Computed values

## GeS₂Sn (space group Pmn2₁)
rVV10 results
bulk modulus: 31 GPa

## ZrHf3Si8 (space group Amm2)
SevenNet-l3i5 (machine-learned potential) results
bulk modulus: 129 GPa

## CoNiPt₂ (space group P2/m)
SevenNet-l3i5 (machine-learned potential) results
bulk modulus: 246 GPa

## CaMnSb2 (space group I4/mmm)
PET-OMat-S (machine-learned potential) results
remark: not the ground state
bulk modulus: 32 GPa

## Pt2CoIrSi4 (space group Pm)
PET-OMat-S (machine-learned potential) results
bulk modulus: 190 GPa

## F₅Ta (space group I4/m)
PET-OMat-S+D3(BJ) (machine-learned potential) results
bulk modulus: 24 GPa

## SiSn (space group P3m1)
r²SCAN results
bulk modulus: 63 GPa

## O₈TaV₃ (space group Pmmm)
PET-OMat-S (machine-learned potential) results
bulk modulus: 219 GPa

## rutile F₂Mn
r²SCAN results
bulk modulus: 97 GPa
experiment: bulk modulus = 88.47 GPa (rutile, 300 K, isothermal, Hill average of single-crystal constants, pulse ultrasonic)

## InAl5As6 (space group Pmm2)
r²SCAN results
bulk modulus: 73 GPa

## Al₂CuIr (space group P3m1)
SevenNet-0 (machine-learned potential) results
bulk modulus: 118 GPa

## body-centered cubic Nb
GGA-PBE results
bulk modulus: 171 GPa
experiment: bulk modulus = 173.03 GPa (single crystal, from measured elastic constants)

## Al2PAs (space group P3m1)
GFN1-xTB (tight binding) results
bulk modulus: 69 GPa

## O₆Sr₂TaZr (space group P4/mmm)
PET-OMat-S (machine-learned potential) results
bulk modulus: 164 GPa

## AlIn₃O₆ (space group R3)
GGA-PBE results
bulk modulus: 163 GPa

## Fe3MnPt3Ni (space group P2/m)
MACE-MPA-0 (machine-learned potential) results
bulk modulus: 201 GPa

## HfSi₆Ta₂ (space group C222)
PET-OMAD-S (machine-learned potential) results
bulk modulus: 164 GPa

## WTi3O8 (space group C222)
SevenNet-0 (machine-learned potential) results
bulk modulus: 162 GPa

## NiPd (space group P6̄m2)
PET-OMat-S (machine-learned potential) results
bulk modulus: 179 GPa

## CsCl-type AgZn
vdW-DF-C09 results
bulk modulus: 126 GPa

## Ta2Al3 (space group P4/m)
PET-OMat-S (machine-learned potential) results
bulk modulus: 141 GPa

## As₂O₆Pb (space group P3̄1m)
GGA-PBE results
bulk modulus: 112 GPa

## Fe (space group Fm3̄m)
MACE-MPA-0 (machine-learned potential) results
bulk modulus: 64 GPa
experiment: Fe (phase not stated): bulk modulus = 168 GPa (single crystal, 77 K, from single-crystal elastic constants)

## BN (space group F4̄3m)
GGA-PBE results
bulk modulus: 374 GPa
experiment: bulk modulus = 369 GPa (cubic)